DFT results

At the vdW-DF2 level, Sc2Ti2Ge2N in I4/mmm shows a density of states within about 0.2 eV of the Fermi level of 0.811 states/eV per atom.
According to DFT-HSE06, the (001) facet of orthorhombic UB2C (12.2 Å slab) has a density of states within about 0.2 eV of the Fermi level of 0.590 states/eV per atom.
According to DFT-PBEsol, the (110) facet of La2ScZn in P4mm (5.0 Å slab) has a density of states within about 0.2 eV of the Fermi level of 1.560 states/eV per atom.
At the MS-B86bl level, the (001) facet of Sc2ZrN3 in Immm (14.3 Å slab) shows a density of states within about 0.2 eV of the Fermi level of 0.281 states/eV per atom.
At the vdW-DF2 level, the (110) facet of MgAg8Sn2 in C2/m (7.9 Å slab) shows a density of states within about 0.2 eV of the Fermi level of 0.447 states/eV per atom.
According to DFT-r2SCAN, the (001) surface of Ti5Ru6Al in Immm (12.9 Å film) has a density of states within about 0.2 eV of the Fermi level of 0.484 states/eV per atom.
According to DFT-r2SCAN, VRh4Pt4 in I4/mmm has a density of states within about 0.2 eV of the Fermi level of 0.802 states/eV per atom.
At the r2SCAN+rVV10 level, the (001) facet of SrNi2Ga2 in Fddd (9.4 Å slab) shows a density of states within about 0.2 eV of the Fermi level of 0.611 states/eV per atom.
At the DFT-r2SCAN level, the (110) facet of W5Mo in C2/m (9.0 Å slab) shows a density of states within about 0.2 eV of the Fermi level of 0.675 states/eV per atom.
At the DFT (LDA) level, the (100) facet of SrNi2Si in Pmmn (7.9 Å slab) (remark: doubtful) shows a density of states within about 0.2 eV of the Fermi level of 0.539 states/eV per atom.
At the DFT-r2SCAN level, the (101) facet of V5Cr4Ni in P4/mmm (5.7 Å slab) shows a density of states within about 0.2 eV of the Fermi level of 0.987 states/eV per atom.
At the DFT (LDA) level, Sr2AgAl in P21/m shows a density of states within about 0.2 eV of the Fermi level of 0.732 states/eV per atom.